Simulation summary

With DFT (r2SCAN), we obtain for an O vacancy complexed with a F-on-O substitution in monoclinic HfO$_{2}$ (O sites: CN = 4 to Hf, d$_{avg}$ = 2.20 Å, and CN = 3 to Hf, d$_{avg}$ = 2.08 Å, M = 0 μB (q = -1), 1 μB (q = -2)) (remark: one charge would lose its carrier to a band) a mass-weighted displacement ΔQ between charge states -1 and -2 of 2.31 amu^½ Å and a peak atomic displacement for the -1/-2 charge-state pair of 0.16 Å. Calculations on a N-on-Si antisite defect in β-Si$_{3}$N$_{4}$ (total magnetic moment 1 μB for q = -2 and 0 μB for q = -3) with HISS yield a mass-weighted displacement ΔQ between charge states -2 and -3 of 2.70 amu^½ Å and a peak atomic displacement for the -2/-3 charge-state pair of 0.50 Å.